## cubic Pd2Si [#225]
GGA-PBEsol results
remark: doubtful
density of states within about 0.2 eV of the Fermi level: 0.580 states/eV per atom
mean Fermi velocity: 5.597 10⁵ m/s